HSE06 on r2SCAN+rVV10 geometries predicts that tetragonal P42/nmc ZrO2 with Sc and W substituting 12.5% and 6.25% of the cations, respectively (cell and ions relaxed to zero stress, single Zr26Sc4W2O64 SQS cell) (remark: not checked against measurements) has a highest occupied level relative to that of the polar Pca2_1 phase, aligned at the anions of -0.19 eV and a ΔE_CBM vs polar Pca21 phase (anion alignment) of 0.45 eV.